Calculated properties

gaseous Al(CH2Ph)Cl2, name: (benzyl)dichloroaluminium by binary-encounter-Bethe (BEB) theory on G0W0 levels//ωB97X-D3(BJ) (remark: not checked against measurements) → ⟨σ_ion v⟩ for Maxwellian electrons at kT_e = 2 eV 7.3e-16 m³/s, ⟨σ_ion v⟩ for Maxwellian electrons at kT_e = 3 eV 5.8e-15 m³/s, ⟨σ_ion v⟩ for Maxwellian electrons at kT_e = 5 eV 3.7e-14 m³/s, ⟨σ_ion v⟩ for Maxwellian electrons at kT_e = 10 eV 1.9e-13 m³/s
reaction Ir(EtCp)(chd)* → Ir(cyclo[CH2CHCHCHCHCH])(EtCp)* + H* on Ir(211) precovered with 1.6 (EtCp) per nm², 1.82 nm² cell, chd: 1,3-cyclohexadiene by r2SCAN+rVV10//rev-vdW-DF2 (remark: the same calculation in rev-vdW-DF2 missed its lab check on clean surfaces' barriers; it binds differently on the clean surface; the clean surface's value is doubtful) → TS energy shift, covered minus clean surface, gas-referenced 2.12 eV
pristine palladium (111) substrate, F atom (in F2N; bonded to N; one of 2 alike) of reacted NF3 (split into F2N (on Pd) and F (on Pd)), adsorbed at a surface density of 0.95 × 10¹⁴ per cm² by r2SCAN ΔSCF on r2SCAN+rVV10 geometries (remark: not checked against measurements; other products may be lower) → ΔBE(F 1s) vs. F bonded to N in NF3(g) (adsorbate-free surface work function Φ added) -4.72 eV, F 1s BE shift, initial-state part (adsorbate-free surface WF added, reference: F bonded to N in gas-phase NF3) -0.83 eV, F 1s BE shift due to final-state effects, referenced to F bound to N in NF3 vapor (WF of the adsorbate-free surface added to the BE) -3.89 eV
freestanding ZrO2 membrane with (001) faces and 6 cation layers, derived from the polar oIII polymorph (Pca2_1), bulk P ∥ c, 1 NH3/face taken up in a 27 Å² cell, P+ and P− faces as cut by PBEsol on r2SCAN+rVV10 geometries (remark: not checked against measurements; the film left that phase as it relaxed, and what it became depends on the search; rough, as the bare film leaves this phase) → ΔE_ads per NH3 vs. the bare slab (exothermic if negative) -1.136 eV
MoO2Br2(ads) → MoOBr2(ads) + O(ads) on Mo(321) at a Br precoverage of 6.3 nm⁻², 1.11 nm² surface supercell by harmonic transition-state theory on rev-vdW-DF2 (remark: this method missed its lab check on clean surfaces' barriers; the layer rearranges into a higher form than its reference, and a lower one may exist; may be too fast, as any rise to the separated fragments isn't counted) → log10(kf/s⁻¹) at 200 °C 7.2, log10(kf/s⁻¹) at 300 °C 8.1, log10(kf/s⁻¹) at 400 °C 8.8, log10 of the reactive uptake coefficient at 300 °C, excluding site blocking by the layer 0.0
pristine cobalt (0001) substrate, B atom (in BH2; bonded to 2 H, and to 3 Co of the surface) of the adsorbed product of the step BH3 → BH2* + H*, adsorbed at a surface density of 1.19 × 10¹⁴ per cm² by RPBE ΔSCF on r2SCAN+rVV10 geometries (remark: its lab check passed, but had no case like this; the product may have lower forms) → B 1s binding energy (referenced to the Fermi level, calibrated to one measured line) 188.47 eV
Cr_Mo in free-standing monolayer 2H-MoTe2 by dielectric-dependent range-separated hybrid r2SCAN (remark: a charge is only barely stable; such values missed their lab check) → charge-state transition level (+/0) referenced to the VBM 0.12 eV, charge-state transition level (+/0) under the CBM 1.78 eV, ε(+1/0) vs. vacuum -5.28 eV
H_i at the SiO2/Al0.25Ga0.75N interface for both polarities of Al0.25Ga0.75N, 2.4 Å into the amorphous SiO2 from interface 1, the metal face, (0001), of Al0.25Ga0.75N against SiO2, bonded to 1 O at charge +1, bonded to 1 Al + 1 Si at charge -1 by TASK (remark: one site in one model; a metastable level in HSE06; the H stays a proton, with its electrons on the stack's own atoms; the same calculation in HSE06 missed its lab check) → defect transition level (+1/0) above EV of Al0.25Ga0.75N 3.51 eV
one He atom on free-standing pristine monolayer h-BN, at the transition state for passing through by r2SCAN+rVV10 → widening of the pore, nearest-B in-plane shift away from the guest, averaged 0.08 Å, widening of the pore, nearest-N in-plane shift away from the guest, averaged 0.14 Å
reaction HfHCpCl* → HfCpCl* + H* on Hf/N-terminated HfN(100) by rev-vdW-DF2 (remark: this method puts whole depositions too far uphill) → reaction energy relative to isolated adsorbed species, without coadsorbate interactions 0.62 eV
amorphous indium gallium oxide with an atomic In:Ga ratio of 1:2, O atom (bonded to 2 In and 1 Ga; to 2 In and 2 Ga without the defect; 2.19 Å from the defect) at an O vacancy (charge +2; the missing O was bonded to 1 In and 2 Ga; nearest metals Ga at 2.0 Å, Ga at 2.1 Å, In at 2.2 Å, Ga at 3.3 Å and Ga at 3.5 Å) by LAK on r2SCAN geometries (remark: such values missed their lab check; a learned potential made the glass) → C_Q(¹⁷O) 5.23 MHz
the aqueous oxidation of the Si-Si bond of SiHF-Si on an edge of a ten-atom cage cut from silicon and capped with H, as on a (100) face (a cluster model of silicon) by H2O2 with HF, 3 further explicit waters, etchant at 1 mol/L, its parts already together, multistep oxidation by PBE0-D3(BJ)/SMD//B3LYP-D4 (remark: this method missed its lab check; the change with temperature is unreliable) → log10 of the per-bond transition state theory rate in s⁻¹ at 80 °C with 1 M preformed etchant complex 2.7
a single Bi adatom at a B step (with a triangular microfacet) of Pt(111) by DFT (PBEsol) → distance to the nearest Pt atom at the step's foot 2.77 Å, adatom Bader charge at the step's foot 0.78 e, absolute Hirshfeld spin magnetic moment at the base of the step 0.00 μB
nitrided SiO2 on the polar faces of 4H-SiC, O vacancy with added H (charge +1; 0.8 Å into the amorphous SiO2 from the interface at the Si face (0001) of 4H-SiC; nearest its centre are H at 0.1 Å, Si at 1.7 Å and Si at 1.7 Å) in a stack by PBEsol on HSE06 geometries (remark: atoms' shifts narrowly missed their lab check; one small model of the interface; a lower structure may be missing) → defect-induced initial-state N 1s core-level shift for one atom 3.1 Å from the defect center 0.60 eV, mean initial-state Si 2p core-level shift (CLS) in binding energy due to the defect for 2 atoms at 3.3 Å from its centre 0.62 eV, defect-induced initial-state O 1s core-level shift for one atom 3.3 Å from the defect center 0.45 eV, initial-state contribution to the defect-induced Si 2p binding-energy shift ΔEB, averaged over 2 atoms 3.5 Å from the defect center (algebraically lower of 2 distinct shifts at that distance) 0.48 eV, initial-state contribution to the defect-induced Si 2p binding-energy shift ΔEB of an individual atom 3.5 Å from the defect center (algebraically higher of 2 distinct shifts at that distance) 0.60 eV, mean initial-state Si 2p core-level shift (CLS) in binding energy due to the defect for 2 atoms at 3.6 Å from its centre 0.45 eV
polar orthorhombic hafnium(IV) oxide [Pca21, no. 29], tungsten substituting for hafnium (W_Hf), charge 0, spin 1, about C1 symmetry, nucleus: Hf with 7 O at 2.03 to 2.25 Å, 3.48 Å from the atom with the most spin by DD-PBE0 on HSE06 geometries (remark: the electron may be partly the host's own) → net unpaired spin inside the atomic Voronoi polyhedron 0.004 electrons
w-aluminium nitride, silicon substituting for aluminum neighboring gallium substituting for aluminum (Si_Al–Ga_Al), global-minimum configuration found for each charge state by r2SCAN meta-GGA (remark: not checked against measurements) → lowest principal value of the force dipole tensor at defect charge q = +1, Fermi level at the top of the valence band (positive when it dilates the crystal) -5.9 eV, middle eigenvalue of the elastic dipole tensor, charge state +1, EF at the valence band maximum (positive for lattice expansion) -5.7 eV, P_max(q = +1, EF = E_VBM), largest eigenvalue of the elastic dipole tensor (positive = expansion) 5.1 eV